Computed values

Calculations on Pb4S2TeSe (Fmm2) with DFT-PBEsol yield an energy of mixing from Pb2STe and Pb2SSe in the Pmm2 structure of 8.087 meV/atom.